Task: estimate the r2SCAN with semicore states result for a Ga atom (bonded to 4 O at 1.84 to 1.88 Å) in InGaZnO₄ in a low-density amorphous state at 5.53 g/cm³ (defect-free, quenched sample 6) (remark: such values missed their lab check; a learned potential made the glass).
Answer: quadrupole interaction constant C_Q of the ⁷¹Ga nucleus -14.8 MHz